Calculated properties

Q: What does HSE06 hybrid DFT give for Se-site Au in free-standing 2H-MoSe2 single layer (remark: such sites, shapes and spins missed their lab check)?
A: The overall spin moment when the charge is +1 is 0.0 μB, the nearest-neighbor Au–Mo distance in charge state +1 is 2.74 Å, the Bader partial charge on the Au atom, cell charge +1 is -0.23 e, the overall spin moment when the charge is 0 is 1 μB, the nearest-neighbor Au–Mo distance in charge state 0 is 2.72 Å and the Bader partial charge on the Au atom, cell charge 0 is -0.27 e.

Task: estimate the r2SCAN meta-GGA result for a Zn atom (bonded to 4 O; 3.27 Å from the defect) at interstitial H (charge -1; as H on metal; nearest metals Zn at 1.6 Å, Zn at 1.8 Å, Zn at 3.3 Å, Ga at 3.4 Å and Ga at 3.7 Å) in reduced-density amorphous InGaZnO4 (ρ = 5.24 g cm⁻³) (remark: such values missed their lab check; a learned potential made the glass; usually not the lowest form at this charge).
Answer: C_Q(⁶⁷Zn) 32.0 MHz and quadrupolar asymmetry 0.30

Task: estimate the r²SCAN+rVV10 result for antipolar orthorhombic (Pbca) Hf0.5Zr0.5O2 with Ba on 6.25% of the cation sites and compensating vacancies on 3.12% of the O sites (stress-free, one quasi-random Hf15Zr15Ba2O62 cell) (remark: not checked against measurements).
Answer: ΔE relative to the polar Pca2_1 phase -25.7 meV per formula unit

Q: What does PBEsol (partly with r²SCAN force constants) + T-matrix and Boltzmann transport give for Be substituting for Al in AlSb (-1 charge state, 1 × 10²⁰ defects per cm³, excluding phonon scattering by free carriers) (remark: the same calculation in r2SCAN missed its lab check on dopants that give free carriers; the defect's scattering is probably a little low)?
A: The ⟨τ_ph-def⁻¹⟩ at 0.5 THz is 0.0067 ns⁻¹, the ⟨τ_ph-def⁻¹⟩ at 1 THz is 0.19 ns⁻¹, the ⟨τ_ph-def⁻¹⟩ at 1.5 THz is 3.7 ns⁻¹, the ⟨τ_ph-def⁻¹⟩ at 2 THz is 24 ns⁻¹ and the ⟨τ_ph-def⁻¹⟩ at 3 THz is 24 ns⁻¹.

Q: What does r²SCAN with HSE06 band edges give for Ru in an interstitial position in bixbyite Y2O3 (dopant-favourable growth limit, μ_Ru − μ_Ru(elemental) = 0 eV) (remark: a lower state may be missing; an unsure finite-size correction; not checked against measurements)?
A: The E_form at the VBM (q = +5) is -4.76 eV, the E_form at the VBM (q = +4) is -4.54 eV and the E_form at the VBM (q = +3) is -3.92 eV.

Task: estimate the B2GP-PLYP-D3(BJ)//ωB97X-D3(BJ) result for the gas-phase DI channel e⁻ + RuO4 → 2e⁻ + RuO3⁺ + O (remark: not checked against measurements; the double hybrid and the other functionals disagree; spin-contaminated).
Answer: thermochemical threshold at 0 K 17.36 eV

Task: estimate the r²SCAN ΔSCF result for a Ga atom (with a share of the trapped electrons; neighbours O at 1.86, 1.90 and 1.98 Å; nearest metal Ga at 2.36 Å; 3.91 Å from the defect) at an O vacancy holding one H (charge -1; as H on metal; the missing O was bonded to 3 Ga; nearest metals Ga at 1.6 Å, Ga at 1.9 Å, Ga at 2.4 Å, Ga at 3.2 Å and Ga at 3.5 Å) in amorphous Ga2O3 (remark: not checked against measurements; a learned potential made the glass; metals trap two of the electrons, and in HSE06 such forms are almost never as stable as charge +1; without the cell's charged background, about 0.2 eV higher per unit of positive charge).
Answer: ΔBE(Ga 2p) relative to the Ga mean in the defect-free film -0.28 eV

Q: What does RPBE at r²SCAN's lattice give for a pair made of Ga substituting for Si and a native C interstitial in 4H-SiC (space group P63mc, #186) (4H polytype, charge -1, Cs symmetry, local vibrational mode: the 2nd highest of 2, in a phonon gap) (remark: its lab check passed, but had no case like this)?
A: The harmonic wavenumber is 643 cm-1.